DFT results

monoclinic AuInP2O6 (space group C2); PBE+D3(BJ); mean distance from the Au site to its 2 nearest neighbours 2.168 Å
hexagonal BiAuS2 (space group P-6m2); DFT (PBEsol) (remark: doubtful); mean distance from the Au site to its 2 nearest neighbours 2.275 Å